Calculated properties

PdSe6I2 (No. 2), two-dimensional crystal, 3-layer slab | rVV10 | energy of cleavage 0.49 J m-2
Sc5Au4In (P4/mmm), (101) surface, 6.6 Å film | hybrid DFT (HSE06) (remark: doubtful: it includes the strain energy of another functional's geometry) | E_surf 1.41 J m-2
BiSc2S (No. 59) | vdW-DF3-opt2 | density of states within about 0.4 eV of the Fermi energy 0.558 states/eV per atom
In2PtY6 (No. 189), Ge atom occupying an In lattice site (GeIn), 1-in-6 replacement | r²SCAN+SOC | density of states within about 0.4 eV of the Fermi energy 1.185 states/eV per atom
Ga2Ge2O7 (No. 12) | DFT-PBEsol (remark: without LO-TO splitting) | highest phonon wavenumber at q = 0 (without LO–TO splitting) 1044 1/cm
SnScTe (No. 129) | DFT-PBEsol | lowest optical phonon frequency at Γ (imaginary shown as negative) 37.51 1/cm
SnPb2Mg2S5(11-20) slab (No. 160), film thickness 7.9 Å | hybrid DFT (HSE06) (remark: doubtful: the cells may differ in a second way, such as a distortion that only some of them made, so their differences needn't come from the stated change) | electron affinity 2.89 eV
Sc6CN2(100) slab (No. 12), film thickness 13.7 Å | HSEsol | electron work function 2.55 eV
Nb4Sn3 (I4/mmm), (101) surface, 10.6 Å film | DFT (LDA) | theoretical bandgap 0.00 eV
SnMo3S6Se2 (No. 156), As atom occupying a S lattice site (AsS) (site 2 of 6), 1-in-18 replacement | MS-B86bl (remark: doubtful: it includes the strain energy of another functional's geometry) | substitution energy E_sub 1.51 eV
Mn3Ta2Si(10-10) slab (No. 194), film thickness 8.3 Å | hybrid DFT (HSE06) (remark: doubtful: the cells may be in different spin or electronic states, so their differences needn't come from the stated change) | spin polarisation in the vicinity of the Fermi level -5.02 %
Y3Zn2Si4 (C2/m), neutral Zn-on-Si antisite (next to 1 Si and 2 Zn), 27-atom cell | DFT (r2SCAN) | mean outward displacement of first-shell atoms from the defect site 0.001 angstrom | greatest distance moved by any host atom 0.058 angstrom